DFT results

guanidinium hexafluorosilicate (SiC2N6H12F6) (space group C2/m, #12) was studied in the Bethe-Salpeter equation for an X-ray absorption spectrum (on r²SCAN's bands) (remark: at one of F's 2 sites), where its BSE absorption cross-section at the first F K-edge peak equals 1.68 Mb.
cubic molybdenum hexafluoride (space group Im-3m, #229) was studied in the Bethe-Salpeter equation for an X-ray absorption spectrum (on r²SCAN's bands), where its BSE absorption cross-section at the first F K-edge peak equals 2.02 Mb.